compound & system & theory & remark & result \\
\hline
the aqueous cleavage of the Si-H bond of SiH(SiH3)(OH)-H (a cluster model of silicon) by OH⁻ & 3 further explicit waters, etchant at 1 mol/L, associative path & LC-ωPBE-D3(BJ)/SMD//B3LYP-D4 & this method missed its lab check & Δ‡G at 25 °C (greatest increase from the reactants or any preceding local minimum) 54.1 kJ/mol; log10 of the Eyring rate constant per bond (s⁻¹) at 25 °C and 1 M etchant 3.3 \\
Si-O bond cleavage in Si(C$_6$H$_5$)(OH)$_2$-OSiH$_3$ by HF$_2$⁻ in water (cluster model of a low-k film or silane monolayer) & 3 further explicit waters, etchant at 1 mol/L, an alternative to the lowest path found, associative path & r2SCAN-D4/SMD//B3LYP-D4 & this method missed its lab check & Δ‡G at 25 °C (greatest increase from the reactants or any preceding local minimum) 45.3 kJ/mol \\
Ge–Ge bond oxidation in Ge(OH)$_2$F-GeH$_3$ (a germanium cluster model) by H$_2$O$_2$ in aqueous solution & 3 further explicit waters, etchant at 1 mol/L, an alternative to the lowest path found, multistep oxidation & PBE0-D3(BJ)/SMD//B3LYP-D4 & this method missed its lab check; ωB97M-V's barriers for Ge and SiGe are far above those from measured etch rates & Δ‡G at 25 °C (greatest increase from the reactants or any preceding local minimum) 103.1 kJ/mol \\
the aqueous oxidation of the Si-H bond of Si-H at a corner of a ten-atom cage cut from silicon and capped with H, as on a (111) face (a cluster model of silicon) by H2O2 with F⁻ & 3 further explicit waters, etchant at 1 mol/L, its parts already together, multistep oxidation & PBE0-D3(BJ)/SMD//B3LYP-D4 & this method missed its lab check & Δ‡G at 25 °C (greatest increase from the reactants or any preceding local minimum) 115.2 kJ/mol; log10 k (Eyring, per bond, k in s⁻¹, 25 °C, 1 M preassociated etchant) -7.4 \\